DFT results

According to r²SCAN molecular dynamics, the recoil ejection of TiH from the surface of (100)-oriented TiN with 1.4 × 10¹⁴ hydrogen atoms/cm² added to its bare surface (recoil: 8.95 eV to whole TiH, direction: outward normal, Ti-N bonds to surface: 5, depth of group's Ti below highest atom: 1.75 Å, cell: 0.71 nm², temperature: 0 K, one trajectory) has a net restoring force F acting on the recoiling TiH at 119.8 fs of 0.43 eV/Å and a net restoring force F acting on the recoiling TiH at 157.3 fs of 0.26 eV/Å.